Computed values

| Formula | Symmetry | Case | Method | Phonon frequency below which 50% of the heat is carried for a grain size of 100 nm [cm⁻¹] | Phonon frequency below which 90% of the heat is carried for a grain size of 100 nm [cm⁻¹] |
|---|---|---|---|---|---|
| LiCa4B3N6 | #229 | T = 600 K | DFT (r2SCAN) | 116 | 234 |
| FeAlTiO5 | Cmc21 | at 600 K | r2SCAN+U | 100 | 314 |
| Ba2CuZnO2Se2 | #156 | T = 300 K | DFT (r2SCAN) | 54 | 130 |
| BiNi2BP2O10 | #11 | T = 600 K | r2SCAN+U | 63 | 363 |
| SrY2S4 | #62 | T = 600 K | DFT (r2SCAN) | 60 | 160 |
| Al2O3 | #12 | T = 600 K | DFT (r2SCAN) | 142 | 329 |
| GaAlO3 | Pna21 | at 600 K | DFT (r2SCAN) | 83 | 480 |
| anti-NiAs-type NbN | - | T = 600 K | DFT (r2SCAN) | 190 | 259 |